wurtzite aluminum nitride, hafnium–germanium complex (Hf_Al–Ge_Al), charge -1, spin 1/2, about Cs symmetry, nucleus: Al with 4 N at 1.86 to 1.90 Å, 3.33 Å from the atom with the most spin, mean of 2 alike by HSE (remark: the isotropic part lacks core polarization) → smallest-magnitude principal value of the ²⁷Al hyperfine tensor 23.7 MHz, ²⁷Al principal hyperfine constant A_ii (middle in magnitude) 24.0 MHz, largest-magnitude principal value of the ²⁷Al hyperfine tensor 28.3 MHz
sapphire (alumina), yttrium–lanthanum complex (Y_Al–La_Al), charge +2, spin 1, about C1 symmetry, nucleus: Al with 5 O at 1.78 to 2.01 Å, 2.28 Å from the atom with the most spin by HSE (remark: the isotropic part lacks core polarization) → smallest-magnitude principal value of the ²⁷Al hyperfine tensor -8.63 MHz, ²⁷Al principal hyperfine constant A_ii (middle in magnitude) -8.92 MHz, largest-magnitude principal value of the ²⁷Al hyperfine tensor -9.35 MHz